bare W(110) vs. amorphous Si3N4 (4.3 nm⁻² NH2, 4.3 nm⁻² NH), initial uptake of tetrakis(ethylmethylamido)hafnium after the inhibitor (dimethylamino)trimethylsilane (100 Pa; a layer with a one-molecule gap in each cell wherever it stays), precursor partial pressure 10 Pa by transition-state theory on r²SCAN+rVV10 (no better than guessing on published processes) (remark: this method missed its lab check on sticking probabilities; first steps on ideal surfaces, not a film's selectivity; one patch of a glass that a learned potential made; the slab has a lower form; this approach missed its lab check on selectivity) -> log10 of the ratio of the uptake rate on W(110) to that on Si3N4 at 150 °C 0.3, log10 of the ratio of the uptake rate on W(110) to that on Si3N4 at 250 °C 1.7, log10 of the ratio of the uptake rate on W(110) to that on Si3N4 at 350 °C 2.8